Computed values

According to rev-vdW-DF2, a 3-atom Ni cluster on monolayer h-BN (lowest form found, unreacted with the surface) (remark: the same calculation in r2SCAN+rVV10 missed its lab check; the program warned about an electronic state; a cluster changed between flat and heaped in this method) has an E_bind per atom, free-atom reference (positive = stable) of 2.36 eV.

At the HSE06+D3(BJ)//r2SCAN+rVV10 level, a 6-atom Ag cluster on bare Si(100), with buckled dimers (p(2×2)) (lowest form found, unreacted with the surface) (remark: the same calculation in r2SCAN+rVV10 missed its lab check; the program warned about an electronic state) shows an E_bind per atom, free-atom reference (positive = stable) of 2.79 eV and a reaction energy for dissociation into adsorbed fragments of 4 and 2 atoms of 0.76 eV.